Formula  Space group  System  Method  Calculated largest E_g near the Fermi energy [eV]  Calculated HOMO-LUMO energy gap ΔE_HL [eV]
trigonal RbScS2O8  P-3, no. 147  neutral Vac_O (4-fold site), 36-atom cell  DFT-r2SCAN  4.324  4.324
Cs2UO2Cl4  C2/m  neutral O vacancy, 36-atom cell  DFT-r2SCAN  1.761  0.015